Simulation summary

Within PBEsol+SOC, B2 USb is found to have a computed band gap of 0.00 eV. In the lab, USb (NaCl type, Fm-3m) shows a band gap of 0 eV (metallic, no gap).
Within HSE06 hybrid DFT, the (001) surface plane of CsVSe2 [C2/c, #15] (10.6 Å thick) is found to have a computed band gap of 1.49 eV.